formula, space group, case, method, remark, result
the reaction CH* → C* + H* on Al/Cu-terminated θ-CuAl2(101), -, -, r²SCAN+rVV10//rev-vdW-DF2, not checked against measurements; the surface itself rearranges, reaction energy (each species adsorbed separately) 0.26 eV
β-Ga2O3 (010) surface without adsorbates, -, "surface Ga atom (bonded to 3 O, and to N of the adsorbate; 0.1 Å below the adsorbate-free surface's top heavy atom) beside intact adsorbed pyridine, adsorbed at an areal density of 0.73/nm²", PBEsol ΔSCF on r²SCAN+rVV10 geometries, "its lab check passed, but had no case like this; the surface is metastable, as it has a lower form", core-level Ga 2p3/2 binding-energy shift (relative to the substrate's own line) -0.06 eV
monoclinic ZrO2, P21/c, "Rh on Zr's site, charge +2, spin 3/2, about C1 symmetry, nucleus: O with 1 Rh at 2.13 Å and 3 Zr at 2.20 to 2.50 Å, 2.13 Å from the atom with the most spin", HSE06, "a lower, rearranged state exists", principal ¹⁷O hyperfine value (smallest in size) -0.14 MHz; principal ¹⁷O hyperfine value (middle in size) -3.86 MHz; principal ¹⁷O hyperfine value (largest in size) -8.34 MHz; core-polarization part of the isotropic ¹⁷O hyperfine coupling 2.60 MHz
reaction Ru(cymene)(tmm)* → Ru(cyclo[C(CH(CH3)2)CHCHC(CH2)CHCH])(tmm)* + H* on Ru(0001) precovered with 7.5 CO per nm², -, "1.59 nm² cell, cymene: p-cymene, tmm: trimethylenemethane", harmonic transition-state theory on RPBE//rev-vdW-DF2, "may be too fast, as any rise to the separated fragments isn't counted; the reactant is unbound in this method, so this means little", log10 of the forward rate constant in s⁻¹ (200 °C) -9.8; log10 of the forward rate constant in s⁻¹ (300 °C) -6.1; log10 of the forward rate constant in s⁻¹ (400 °C) -3.4
substitutional Ag on one Sc site 2.6 Å below the Sc-terminated ScSi(010) surface, -, axes c < a < b, rev-vdW-DF2, this method missed its lab check on pure metals, "substitution energy (Ag taken from solid Ag, Sc returned to solid Sc) 2.52 eV; segregation energy (from the like site 4.8 Å deep, negative if this site is favored) 0.00 eV"
"I-covered ZrN(100) at a coverage of 4.8 I atoms/nm², starting from the clean surface", -, "reaction HI(g) → I(surface) + 1/2 H2(g), in-plane supercell area: 0.84 nm2", r²SCAN+rVV10, not checked against measurements, mean reaction energy (from zero up to this coverage) -2.46 eV
diamond cubic Si, -, "Li_i-Pt_Si pair, spin magnetic moments of 0 and 1 μB in charge states +1 and 0, respectively", r2SCAN, the spin is unsure; such values missed their lab check, emission width at 0 K (electron capture at charge +1) 0.08 eV; emission width at 0 K (hole capture at charge 0) 0.09 eV
wurtzite GaN, P63mc, "F_i-Fe_Ga pair, spin magnetic moments of 4 and 5 μB in charge states 0 and -1, respectively", HISS + one-dimensional multiphonon theory with HSE06 coupling, "the same atoms are lower as another defect; from an extrapolated curve; near or past the s-wave limit, so it only shows fast capture; such values missed their lab check badly, and real capture can be far faster", direct multiphonon capture cross-section at 300 K (hole capture at charge -1) 1e-13 cm²
AlN(000-1) under H coverage, -, "reaction AlCH3(g) + H* → AlH(CH3)* (insertion in a surface bond) at a surface N atom, 3/4 of top-layer atoms capped by H, 1.00 nm² supercell", r²SCAN+rVV10, -, length of the new Al-N bond in the product 2.00 Å; length of the new Al-H bond in the product 1.62 Å
m-HfO2, -, "Ta_Hf-Lu_Hf pair, charge -1, spin 1/2, about C1 symmetry, nucleus: O with 3 Hf at 2.11 to 2.27 Å and 1 Ta at 2.20 Å, 2.2 Å from the atom with the most spin", PBEsol on HSE06 geometries, -, isotropic ¹⁷O hyperfine coupling a 1.06 MHz; axial ¹⁷O hyperfine coupling b (A∥ = a + 2b) -3.92 MHz; net spin on the atom (in its Voronoi cell) 0.043 electrons
"w-Ga0.67Sc0.33N(0001) capacitor (Rh(111) electrodes, shorted, V = 0)", -, "single-domain ordered-alloy slab with 8 cation planes, minority cations forming zigzag chains, fcc rhodium strained to fit the slab, atomically abrupt interfaces", PBEsol on r²SCAN+rVV10 geometries, the same calculation in r2SCAN+rVV10 missed its lab check; includes any change in the interface's bonding, change in the electron barrier on polarization switching (pointing away from the electrode minus toward it) -0.29 eV
monolayer MgBr2 on monolayer GaSe in antiparallel AbbA AcB stacking, -, "sites labeled bottom to top, uppercase for anions and lowercase for cations, strained to the same lattice parameter", rev-vdW-DF2, not checked against measurements; sensitive to the choice of valence shells, energy relative to AbbA BaC stacking 54.61 meV per unit cell; interlayer spacing between the facing atomic planes 3.862 Å
bare (110)-oriented Mo, -, "band of the bend of CH bonded to two C and Mo (the lower in wavenumber of 2 such; one mode per cell) at the reacting site before the step C5H5* → C5H4* + H* (earlier: Cp is adsorbed alone), slab model with a cell area of 1.1 nm²", r²SCAN+rVV10, not checked against measurements, "infrared intensity (per cell, field normal to the surface) 6.4 km/mol"
SiH3Cl* scission to SiH3* + Cl* over Ni-terminated δ-phase Ni2Si (100) (lattice axes b < a < c) carrying 5.7 preadsorbed CO per nm², -, periodic surface cell of 1.05 square nanometres, harmonic transition-state theory on rev-vdW-DF2, "this method missed its lab check on clean surfaces' barriers; the layer rearranges into a higher form than its reference, and a lower one may exist; the barrier may be too high, as the path starts above the reactants' lowest state; no saddle was found on the path", "log10 of the backward rate constant in s⁻¹ (300 °C, per site at unit coverages) 5.9"
[ZnI2(H2O)2] in water, -, "tetrahedral geometry, singlet state", B3LYP-D4/C-PCM with no outer waters, -, bond length from Zn to I 2.580 Å; bond length from Zn to water 2.088 Å
GaAlAs2 (P-4m2) doped with beryllium to 3.4×10²⁰ cm⁻³ (3.12% of the aluminum sites), -, "periodically doped ordered alloy, neutral impurities, r2SCAN cell parameters from before doping, excluding SOC", TASK on r²SCAN geometries, not checked against measurements, shift of the valence band edge on doping (aligned at the host's cores) 0.055 eV; spectral weight kept by the valence band edge 98 %; share of the valence band edge on Be 0.5 %; shift of the conduction band edge on doping (aligned at the host's cores) 0.030 eV; spectral weight kept by the conduction band edge 100 %; share of the conduction band edge on Be 0.1 %
alpha-Al2O3, R-3c, "Mn_Al, charge 0, spin 2, about C1 symmetry, nucleus: Al with 6 O at 1.85 to 1.97 Å, 2.81 Å from the atom with the most spin", DD-PBE0 on HSE06 geometries, "the sign means little, as η is near 1", quadrupole coupling eQVzz/h of ²⁷Al 1.85 MHz
zincite (ZnO), -, "Pb_Zn, ground-state structure at each charge state q", r2SCAN, not checked against measurements, "lowest principal value of the elastic dipole (positive if it expands the crystal) (charge +2, Fermi level at the valence band top) 12.5 eV; middle principal value of the elastic dipole (positive if it expands the crystal) (charge +2, Fermi level at the valence band top) 16.4 eV; highest principal value of the elastic dipole (positive if it expands the crystal) (charge +2, Fermi level at the valence band top) 16.4 eV"
bare Co(0001), -, "ordered monolayer of the phosphonic acid C18H39O3P (R-PO(OH)2 → RPO3* + H2, R = octadecyl), 3.17 molecules per nm², 1 per cell", optB88-vdW on rev-vdW-DF2 geometries, not checked against measurements; noisy by about 0.05 eV, work function of the uncoated surface 5.23 eV
tin substituting for gallium near the interface of amorphous HfO2 on amorphous InGa3Zn2O8, -, "1.2 Å deep in a-InGa3Zn2O8, measured from interface 1", HSE06, one site in one model; one charge is only metastable; includes a wider rearrangement of the stack; this method missed its lab check, transition level above valence band of amorphous InGa3Zn2O8 (+1/0) 4.61 eV
hydroxylated hexagonal La2O3(0001) (10.0 OH/nm²), -, "surface O atom (bonded to 2 La, and to Zr of the adsorbate; 0.2 Å below the adsorbate-free surface's top heavy atom) beside the adsorbed product of the step O-Zr(NMe2)3* + H2O → O-Zr(NMe2)2(OH)* + HNMe2 (earlier: Zr(NMe2)4 binds at O-H and loses NMe2 as HNMe2), adsorbed at an areal density of 0.83/nm²", r²SCAN ΔSCF on r²SCAN+rVV10 geometries, "its lab check passed, but had no case like this; one of several forms of this termination; the surface is metastable, as it has a lower form; the substrate's O line converged slowly; the product may have lower forms", initial-state part of the O 1s shift (relative to the substrate's own line) 0.09 eV
zircon (ZrSiO4), -, "V_O, charge +1, spin 1/2, about Cs symmetry, nucleus: Zr with 7 O at 2.08 to 2.23 Å, 3.13 Å from the atom with the most spin", HSE06, this charge is never the stable one, quadrupole coupling eQVzz/h of ⁹¹Zr -40.7 MHz; field-gradient asymmetry η 0.25; net spin on the atom (in its Voronoi cell) 0.047 electrons; net s spin on the atom (in its PAW sphere) 0.001 electrons; net p spin on the atom (in its PAW sphere) 0.001 electrons; net d spin on the atom (in its PAW sphere) 0.017 electrons
the gas-phase protolysis SiHCl2I + HI → SiHClI2 + HCl, -, -, ωB97M-V//ωB97X-D3(BJ), -, Eckart tunneling factor at the highest transition state (100 °C) 1.1; Eckart tunneling factor at the highest transition state (200 °C) 1; Eckart tunneling factor at the highest transition state (300 °C) 1; Eckart tunneling factor at the highest transition state (400 °C) 1
ordered Hf0.5Zr0.5O2, Pc, "Si_Hf-Si_Hf pair, polar orthorhombic phase, Hf and Zr in alternate (001) planes, charge -1, spin 1/2, about C1 symmetry, nucleus: Hf with 7 O at 2.01 to 2.27 Å, 3.42 Å from the atom with the most spin", HSE06, this charge is never the stable one, net spin on the atom (in its Voronoi cell) 0.060 electrons; net p spin on the atom (in its PAW sphere) 0.001 electrons; net d spin on the atom (in its PAW sphere) 0.048 electrons